Computed values

[r²SCAN] AlN (P6_3mc), Al-site Ca at an a+c mixed threading dislocation (TMD), 1/3⟨11-23⟩ dislocation on (1-100), line parallel to [0001], energetically preferred core among those found, defect–defect distance along the line 10.0 Å (remark: this method missed its lab check in Si; may not be converged with the cell's size): E_b to the dislocation (E_b > 0 attractive), E_F − E_VBM = 0.9 eV = 3.38 eV, E_b to the dislocation (E_b > 0 attractive), E_F − E_VBM = 3.58 eV = 2.92 eV
[HSE06 on r²SCAN geometries] SiC (F-43m), boron interstitial at the Si-core 90-degree Shockley partial, Burgers vector 1/6⟨112⟩, line along ⟨110⟩, glide plane (111), core structure: glide set, with the double-period reconstruction, one defect per 12.3 Å of line (remark: the same calculation in r2SCAN missed its lab check in Si): E_b to the dislocation (E_b > 0 attractive), E_F at midgap, q_core = +1, q_bulk = +3 = 2.50 eV, dislocation binding energy of the defect with charge +3, positive if attractive = 1.08 eV, dislocation binding energy of the defect with charge +2, positive if attractive = 2.03 eV, dislocation binding energy of the defect with charge +1, positive if attractive = 3.24 eV
[r²SCAN] Si (Fd-3m), tantalum interstitial at the 90° Shockley partial, Burgers vector 1/6⟨112⟩, line along ⟨110⟩, glide plane (111), core structure: glide set, with the single-period reconstruction, one defect per 15.4 Å of line (remark: this method missed its lab check; the clean core has a lower form, which was corrected for): dislocation binding energy of the defect with charge 0, positive if attractive = 0.88 eV, dislocation binding energy of the defect with charge +1, positive if attractive = 0.94 eV
[r²SCAN] GaAs (F-43m), Si replacing As at a full screw dislocation, Burgers vector 1/2⟨110⟩, line along ⟨110⟩, core structure: glide set, reconstructed with a double period, one defect per 16.0 Å of line (remark: this method missed its lab check in Si): dislocation binding energy of the defect with charge -1, positive if attractive = 0.50 eV